First-principles data

With r²SCAN, we obtain for an O atom (of a hydroxyl; neighbours In at 2.14 Å (which has 5 O), In at 2.16 Å (5 O), Zn at 2.26 Å (5 O); H at 0.984 Å; 0.98 Å from the defect) at interstitial H (charge +1; as a hydroxyl; nearest metals In at 2.6 Å, Zn at 2.6 Å, Ga at 2.7 Å, In at 2.8 Å and Zn at 2.8 Å) in amorphous InGaZnO4 of low density (5.24 g/cm³) (remark: such values missed their lab check; a learned potential made the glass) a ¹⁷O QCC (C_Q) of -5.02 MHz and an EFG asymmetry parameter η of 0.78.